Calculated properties

zinc-blende SiGe (F-43m) by DFT-PBE => unit-cell parameter a 5.613 Å, density 3.783 g/cc, mean distance to the closest neighbouring atom 2.430 Å, avg. distance from Ge to its 4 NNs 2.430 Å
Hf₃CN₂ (P2/m), nitrogen-site oxygen (ON) (site 1 of 3), 12.5% O by DFT-r2SCAN => unit-cell parameter a 5.593 Å, b lattice parameter 3.222 Å, lattice parameter c 7.872 Å, average nearest-neighbor distance at the 6-coordinate dopant site 2.349 Å, volumetric strain based on volume per atom 0.179 %
rock-salt magnesium monoxide by DFT-PBEsol => unit-cell parameter a 4.218 Å, density 3.567 g/cc, mean distance to the closest neighbouring atom 2.109 Å, avg. distance from Mg to its 6 NNs 2.109 Å; vs experimental value: a = 4.213 Å (face-centred cubic), density = 3.581 g/cm³ (halite structure, calculated from X-ray cell)
rock-salt lead monotelluride (Fm-3m), lead-site aluminum (AlPb), 1 in 16 by DFT-PBEsol => unit-cell parameter a 6.411 Å, average nearest-neighbor distance at the 6-coordinate dopant site 3.000 Å, volumetric strain based on volume per atom -1.590 %